ωB97X-D3(BJ) gives gaseous SnMe3(CH2tBu)⁺ (doublet, cation of: trimethyl(neopentyl)tin) a shortest Sn-C distance (center to ligand) of 2.108 Å, a longest Sn-C distance (center to ligand) of 2.474 Å, a smallest C-Sn-C angle of 93 degrees and a largest C-Sn-C angle of 118 degrees. PBEsol ΔSCF on r2SCAN+rVV10 geometries predicts that a surface O atom (bonded to 5 Mg, and to Si of the adsorbate; 0.2 Å above the adsorbate-free surface's top heavy atom) beside intact adsorbed SiF4 on MgO(100) (clean surface) (at a coverage of 0.71/nm²) (remark: its lab check passed, but had no case like this) has a core-level O 1s binding energy (from the vacuum level of the adsorbate-free surface, calibrated to one measured line) of 536.37 eV and a core-level O 1s binding-energy shift (relative to the substrate's own line) of 2.33 eV. HSE06 on r2SCAN geometries predicts that an O atom (bonded to 1 Ga and 4 Zn; to 4 Zn without the defect; 3.57 Å from the defect) at interstitial H (charge -1; as H on metal; nearest metals Zn at 1.6 Å, Ga at 2.2 Å, Zn at 2.7 Å, Ga at 2.9 Å and In at 3.0 Å) in non-crystalline In–Ga–Zn oxide with [In]:[Ga]:[Zn] = 1:3:2 (remark: such values missed their lab check; a learned potential made the glass; usually not the lowest form at this charge) has a quadrupole coupling C_Q of ¹⁷O of 3.78 MHz. ωB97M-V/SMD//B3LYP-D4 gives the aqueous reaction H3PO4 + GaCl2(NH2)(H2O) → NH3 + P(O)(OH)2(OGaCl2(H2O)) (undissociated molecules at 1 mol/L in pure water, no explicit solvent) (remark: checked against only a few measurements) a Gibbs energy of reaction at 25 °C of 19.7 kJ/mol and an electronic energy of reaction of 10.3 kJ/mol. r2SCAN on r2SCAN+rVV10 geometries predicts that a surface Si atom (bonded to 3 N, and to Cl of the adsorbate; 0.2 Å below the adsorbate-free surface's top heavy atom) beside reacted SiH2Cl2 (split into ClH2Si (on N and Si) and Cl (on Si)) on bare β-Si₃N₄ (0001) surface (at a coverage of 0.67/nm²) (remark: the surface is metastable, as it has a lower form; other products may be lower) has a Bader charge of Si (ground state) of 3.04 e and a Bader charge of Si (with the core hole, counting its charge) of 2.85 e. DFT-r2SCAN gives Co diffusing interstitially in c-BN (path: the lowest for long-range travel, charge 0) (remark: not checked against measurements) a migration barrier of 0.83 eV. DFT-r2SCAN predicts that a normal Si-O bond near the amorphous SiO₂/amorphous InGaZnO₄ interface (model 2) (2.1 Å into the amorphous SiO2 from interface 1, total charge 0, reaction: Si-O + H2 → Si-H + H-O) (remark: one path at one site in one model; may include a change elsewhere in the stack; the reactants have a lower arrangement; not checked against measurements) has a forward barrier of 2.49 eV and a reaction energy (final less initial state) of 1.53 eV. RPBE//r2SCAN+rVV10 gives the etch step (*Si)3SiH + H2O(g) + NH3(g) → (*Si)3Si(OH) + H2(g) + NH3(g) (H2O replacing H, with NH3 as the proton's relay) on (111) surface of silicon with one H atop every top-layer Si atom (1.15 nm² surface cell) (remark: r2SCAN+rVV10 missed its lab check on barriers; a higher saddle may lie on the way; the saddle covers only part of the step) an activation barrier (from the adsorbed state) of 1.06 eV, a transition-state energy (relative to the separated reactants) of 1.04 eV and a reverse barrier (from the adsorbed products) of 1.42 eV. r2SCAN+rVV10 predicts that GaEt3 adsorbed on bare Ru(0001) (molecular adsorption, coverage 0.99 nm⁻²) (remark: at best metastable, as a reacted form is lower in r2SCAN+rVV10) has a shortest bond from adsorbate Ga to surface Ru of 2.60 Å, a shortest bond from adsorbate C to surface Ru of 2.56 Å, a largest change in Ga-C bond length on adsorption of 0.059 Å and a largest change in C-H bond length on adsorption of 0.032 Å. r2SCAN-D4//ωB97X-D3(BJ) predicts that formation of the OH⁺ fragment ion via e⁻ + Cd(OH) → Cd + OH⁺ + 2e⁻ in the gas phase (remark: not checked against measurements) has a thermochemical threshold energy at 0 K of 14.50 eV. RPBE on rescaled r2SCAN geometries predicts that the pair of off-center substitutional O atoms on Ir sites in Ir (Fm-3m) (108-site supercell, 5.82 Å apart, on lattice sites 4.72 Å apart, sharing no host neighbours, each O beside 3 Ir) (remark: the same calculation in r2SCAN missed its lab check on indium's pairs in Cu and Ag; may include binding to the vacancy beside O; the interaction reaches far, so further shells and periodic images may matter) has a binding energy (positive if they attract) of 0.075 eV. DFT-HSE06 predicts that Ag on Hf's site in HfO2 (Pca21) (with the pure elements as reservoirs) (remark: a hybrid suits this metal reservoir poorly; not checked against measurements) has a formation energy with Fermi level in mid gap of 10.60 eV, a most stable charge with Fermi level in mid gap of -3 e, a formation energy with Fermi level at valence band top (charge +1) of 13.19 eV, a formation energy with Fermi level at valence band top (charge 0) of 13.75 eV, a formation energy with Fermi level at valence band top (charge -1) of 14.89 eV and a formation energy with Fermi level at valence band top (charge -2) of 16.74 eV. ωB97M-V//ωB97X-D3(BJ) predicts that the gas-phase dissociative ionization e⁻ + SiF2(OMe) → SiF2⁺ + OCH3 + 2 e⁻ (remark: not checked against measurements) has a thermochemical threshold energy at 0 K of 13.40 eV. HSE06 + Boltzmann transport with a constant mean free path predicts that LaPd2In (P63/mmc) (r2SCAN structure) (remark: not checked against measurements) has a transverse orbital magnetoresistance Δρ/ρ (averaged over three axes, with field times mean free path at 100 T nm) of 2.5 %, a transverse orbital magnetoresistance Δρ/ρ (averaged over three axes, with field times mean free path at 1000 T nm) of 42 %, a longitudinal orbital magnetoresistance Δρ/ρ (averaged over three axes, with field times mean free path at 100 T nm) of 1.5 % and a longitudinal orbital magnetoresistance Δρ/ρ (averaged over three axes, with field times mean free path at 1000 T nm) of 18 %. RPBE ΔSCF on r2SCAN+rVV10 geometries gives a surface Co atom (bonded to 9 Co, and to Mo of the adsorbate; 0.2 Å below the adsorbate-free surface's top heavy atom) beside the adsorbed product of the step MoCl4* → MoCl3* + Cl* (earlier: MoCl5 dissociates at its bond to Cl) on pristine cobalt (0001) substrate (at a coverage of 1.19/nm²) (remark: its lab check passed, but had no case like this; its calibration, in a metal, may not carry over; the product may have lower forms; about the mean of a spin-split line) a core-level Co 2p3/2 binding energy (from the Fermi level, calibrated to one measured line) of 778.58 eV. HSE06 (partly with r2SCAN force constants) + T-matrix and Boltzmann transport gives a Co_Ga center in cubic GaP (charge state -1, 3 unpaired electrons, free-carrier scattering neglected, defect concentration 1 × 10²⁰ cm⁻³) (remark: the same calculation in r2SCAN missed its lab check on dopants that give free carriers; leaves out scattering by the defect's spin or reorientation; the change in the bonds probably reaches beyond the atoms calculated) a lattice thermal conductivity at 300 K (with only the defect's mass change) of 109 W/(m K). HSE06//r2SCAN+rVV10 predicts that the reaction HF(g) → HF(surface, split or whole) on surface formed by adsorbing HF on bare InP(110) at an areal density of 0.7 nm⁻² (1.47 nm² surface cell) (remark: r2SCAN+rVV10 missed its lab check on metals) has a mean reaction energy (from zero up to this coverage) of -0.72 eV. HSE06 on r2SCAN geometries predicts that an O atom (bonded to 2 In and 1 Ga; 3.16 Å from the defect) at an O vacancy (charge +2; the missing O was bonded to 2 In, 1 Ga and 1 Zn; nearest metals In at 2.3 Å, In at 2.3 Å, Zn at 2.5 Å, Ga at 2.9 Å and Ga at 3.2 Å) in amorphous InGaZnO4 (remark: such values missed their lab check; a learned potential made the glass) has a quadrupole coupling C_Q of ¹⁷O of 5.41 MHz. r2SCAN+rVV10//rev-vdW-DF2 gives RhF₃ (R-3c) (remark: not checked against measurements) a harmonic enthalpy of formation at 298 K (from solid Rh and F2 gas at 1 bar) of -1.820 eV/atom. HSE06-D3(BJ)//r2SCAN+rVV10 gives the reaction F* + MoCl5 → Cl* + MoFCl4 on F-terminated amorphous SiO₂ (4.1 F nm⁻²) (1.45 nm² supercell) (remark: not checked against measurements; one patch of a glass that a learned potential made; the slab has a lower form) a reaction energy (from the separated reactants to the adsorbed products) of 0.06 eV, a reaction energy (from the separated reactants to the separated products) of 0.43 eV and a desorption energy of the gaseous product of 0.37 eV. r2SCAN+rVV10//rev-vdW-DF2 gives *Si₂H₆ + *I → *SiH₃SiH₂ + *HI on MoSi₂(10-11) (hexagonal, Si-terminated) (remark: the same calculation in rev-vdW-DF2 missed its lab check; the surface itself rearranges) an activation barrier from the separately adsorbed reactants of 1.49 eV. ωB97M-V/SMD//B3LYP-D4 gives nucleophilic cleavage of the Ge–H bond in Ge(GeH₃)(OH)₂–H (a cluster model for Ge) by the F⁻ anion in aqueous media (3 additional explicit water molecules, 1 M etchant, associative mechanism) (remark: this method missed its lab check; ωB97M-V's barriers for Ge and SiGe are far above those from measured etch rates) a Gibbs energy barrier at 25 °C (largest rise from the reactants or any minimum reached first) of 146.3 kJ/mol, a log10 of the Eyring rate per bond in s⁻¹ (25 °C, 1 mol/L of etchant) of -12.8 and a log10 of the second-order Eyring rate constant per bond in L mol⁻¹ s⁻¹ (25 °C, dilute limit) of -12.8. r2SCAN+rVV10 predicts that ZrO₂ in the polar orthorhombic Pca2_1 structure with Al replacing 6.25% of the cations and O vacancies on 1.56% (compensating) and 1.56% (uncompensated) of the O sites (zero external stress, random alloy modelled by one Zr₃₀Al₂O₆₂ SQS) (remark: not checked against measurements; uncertain, as one strain is very soft) has a Hill bulk modulus of 186 GPa and a Hill shear modulus of 84 GPa. HSE06 (partly with r2SCAN force constants) + T-matrix and Boltzmann transport gives an Asᵢ center in wurtzite AlN (charge state -1, free-carrier scattering neglected, defect concentration 1 × 10²⁰ cm⁻³, T = 300 K, RTA) (remark: the same calculation in r2SCAN missed its lab check on dopants that give free carriers; the defect's scattering is probably a little low; rough, as a distortion around the defect is nearly unstable) a phonon frequency (below which 50% of the heat is carried) of 6.8 THz and a phonon mean free path (below which 50% of the heat is carried) of 31 nm.